Task: estimate the HSE06-D3//r2SCAN+rVV10 result for CF3COOH/Si(111):H, with each top-layer Si bonded to a single H (coverage 0.87 per nm², reacted: C2H2O2F3 (with H from the surface, on Si)) (remark: not checked against measurements; other products may be lower).
Answer: reactive adsorption energy E_ads vs. gas-phase adsorbate (more negative = stronger binding) -1.44 eV

Q: What does rev-vdW-DF2//r2SCAN+rVV10 give for atomic H adsorbed on α-cristobalite SiO2(101) with 2.4 OSiMe3 and 2.4 OH per nm² (coverage 0.61 per nm², reacted: CH4 (with CH3 from the surface, unbound)) (remark: not checked against measurements; one of several forms of this termination; other products may be lower)?
A: The reactive adsorption energy E_ads vs. gas-phase adsorbate (more negative = stronger binding) is -1.28 eV.

Task: estimate the HSE06-D3//r2SCAN+rVV10 result for H2Se-adsorbed hydroxylated m-HfO2 (-111) surface, 2.3 bridging and 2.3 terminal OH groups/nm² (coverage 0.76 per nm², reacted: split into SeH (on Hf) and H (on O), 1 Se-H bond opened) (remark: not checked against measurements; other products may be lower).
Answer: reactive adsorption energy E_ads vs. gas-phase adsorbate (more negative = stronger binding) -1.31 eV

Task: estimate the r2SCAN+rVV10 result for HBr adsorbate on a clean bixbyite In2O3(111) slab (coverage 0.56 per nm², reacted: split into Br (on In) and H (on O), 1 Br-H bond opened) (remark: not checked against measurements; other products may be lower).
Answer: reactive adsorption energy E_ads vs. gas-phase adsorbate (more negative = stronger binding) -3.06 eV

Task: estimate the RPBE-D3//r2SCAN+rVV10 result for SiMe3Cl adsorbed on bare α-Al2O3(0001) (coverage 0.73 per nm², reacted: split into SiC3H9 (on O) and Cl (on Al), 1 Si-Cl bond opened) (remark: not checked against measurements; other products may be lower).
Answer: reactive adsorption energy E_ads vs. gas-phase adsorbate (more negative = stronger binding) -1.94 eV

Task: estimate the rev-vdW-DF2//r2SCAN+rVV10 result for C2H2 on H-terminated Si0.5Ge0.5(100)-(2×1), with one H per dimer atom (coverage 0.82 per nm², reacted: 1 of its C on 1 Ge, 1 of its C on 1 Si, inserted into a surface bond, and in the surface 1 Ge-Si bond opened) (remark: not checked against measurements; one random arrangement of the alloy; other products may be lower).
Answer: reactive adsorption energy E_ads vs. gas-phase adsorbate (more negative = stronger binding) -1.81 eV